Calculated properties

Compound  Space group  Method  Result
CsNa₂BO₃  Pmmn  r2SCAN  average Bader volume per Cs atom 30.9 Å³; average Bader volume per Na atom 8.2 Å³; average Bader volume per B atom 1.6 Å³; average Bader volume per O atom 17.2 Å³
C₂₆H₂₆N₂O₃S  P1  r2SCAN+rVV10  average Bader volume per C atom 10.8 Å³; average Bader volume per H atom 6.2 Å³; average Bader volume per O atom 18.1 Å³; average Bader volume per N atom 11.3 Å³; average Bader volume per S atom 5.0 Å³
BaRhH3  C2221  r2SCAN  average Bader volume per Ba atom 26.2 Å³; average Bader volume per Rh atom 24.6 Å³; average Bader volume per H atom 7.4 Å³
Sr2CeS4  Pbam  r2SCAN+rVV10  average Bader volume per Sr atom 19.1 Å³; average Bader volume per Ce atom 18.6 Å³; average Bader volume per S atom 32.4 Å³